Calculated properties

Crystal & Symmetry & System & Theory & Result \\
\hline
orthorhombic GaAlPAs & Pmm2, no. 25 & +1.5% biaxial strain in the (100) plane & HSE06 & calculated minimum vertical band gap 2.118 eV \\
hexagonal RbKBa$_2$Sb$_2$ & P-6m2, no. 187 & on the lattice of CsKBa2Sb2 & mTASK & calculated minimum vertical band gap 2.397 eV \\
rhombohedral COTe & R3m, no. 160 & - & HSE06+D3 & calculated minimum vertical band gap 4.149 eV; arithmetic mean of the Voigt and Reuss shear moduli 2.61 GPa; isotropic Young's modulus in the Voigt–Reuss–Hill (VRH) scheme 6.42 GPa; elastic tensor component C$_{11}$ 5.88 GPa; elastic tensor component C$_{12}$ 1.85 GPa; elastic tensor component C$_{13}$ 0.74 GPa \\
Zn2SnO4 & I-42d & at 2.5 GPa & HSE06 & calculated minimum vertical band gap 2.773 eV \\